Compound, Space group, Case, Method, Remark, Surface energy σ [J/m2]
Ti3IrCo2, P4/mmm, "(101) surface, 8.4 Å film", r2SCAN, doubtful: it includes the strain energy of another functional's geometry, 2.56